Zr2NiPdCu2Al2 (No. 115) by r2SCAN → mean Bader charge on zirconium atoms 1.54 e, mean Bader charge on nickel atoms -1.40 e, mean Bader charge on palladium atoms -1.80 e, mean Bader charge on copper atoms -0.91 e, mean Bader charge on aluminum atoms 0.97 e
C15 LaNi2 (No. 227) by r2SCAN → CIELAB lightness L* 79, CIELAB a* 0.00, colour coordinate b* -4, C* (CIELAB color) 4
Sn2NbCl8 (No. 12) by HSE06 → calculated direct band gap 1.56 eV
C22H26F4I2N4O2 (No. 2) by r2SCAN+rVV10 → elastic stiffness constant C11 18.3 GPa, elastic stiffness constant C12 6.1 GPa, elastic stiffness constant C13 14.0 GPa, elastic stiffness constant C22 29.5 GPa, elastic stiffness constant C23 8.7 GPa, elastic stiffness constant C33 23.5 GPa
Bi2NiRuO8 (No. 65) by r2SCAN+U → bulk elastic modulus 160 GPa
Zn2Fe3RhO8 (No. 166) by r2SCAN+U → hole effective mass mh* in the (001) plane 8.0 mₑ, mh* along c 3.2 mₑ
SrNF (No. 12) by r2SCAN → electron m* (∥ a) 0.40 mₑ, electron effective mass along b 1.2 mₑ
Ho2Au5F21 (P-1) by r2SCAN → effective hole mass 18° away from the [01−1] direction 23 mₑ, hole mass 10° off the a-axis 27 mₑ, effective hole mass 12° away from the [011] direction 48 mₑ
SrCdMn2F8 (Cmmm) by r2SCAN+U → shortest Mn–F distance 2.08 Å, shortest Cd–F distance 2.22 Å, shortest Sr–F distance 2.37 Å
iron orthosilicate (No. 148) by HSE06 → largest sphere-integrated Fe moment magnitude 3.50 Bohr magnetons [observed: Fe2SiO4 (fayalite, Pnma): ordered moment = 3.88 μB (for Fe, 10 K, M1 site, canted, neutron diffraction)]
Ti2SbS6 (No. 12) by r2SCAN+rVV10 → D(EF) 0.23 per eV per atom
TlUSe2F (P21/m) by r2SCAN+rVV10 → shortest U–F distance 2.08 Å, shortest U–Se distance 2.81 Å, shortest Tl–F distance 2.89 Å
KLiReF6 (P-31c) by r2SCAN → mean Bader charge on potassium atoms 0.92 e, mean Bader charge on lithium atoms 0.92 e, mean Bader charge on rhenium atoms 2.52 e, mean Bader charge on fluorine atoms -0.73 e
Y3MoB7 (Cmcm) by r2SCAN → unscreened Drude ħω_p 1.66 eV, minimum principal-axis bare plasma energy ħω_p,min 1.47 eV, energy of the lowest plasmon mode 18.77 eV, solar-weighted absorptance of an optically thick sample 54 %, visible light transmittance of a 10 nm film 30 %, width of the hyperbolic frequency range 0.00 eV
KBa2ReO6 (No. 14) by r2SCAN shifted to the HSE06 gap → long-wavelength index of refraction 2.08, high-frequency dielectric constant ε∞ 4.34, real part of the complex refractive index at 589 nm 2.17, birefringence in the long-wavelength limit 0.020, birefringence Δn at 589 nm 0.023, V-number 16
312 MAX phase Ti3GeC2 by r2SCAN → reflectance at 450 nm 47 %, reflectance at 550 nm 50 %, reflectance at 633 nm 51 %, reflectance at 650 nm 52 %